Simulation summary

| formula | theory | remark | ΔE‡ from the separately adsorbed reactants [eV] |
|---|---|---|---|
| reaction MoCp(CO)2(NO)* + O* → Mo(CO)2(NO)* + cyclo[CH(O)CHCHCHCH]* on Mo(321) | optB88-vdW//rev-vdW-DF2 | the same calculation in rev-vdW-DF2 missed its lab check; only an estimate, as no saddle converged | 6.18 |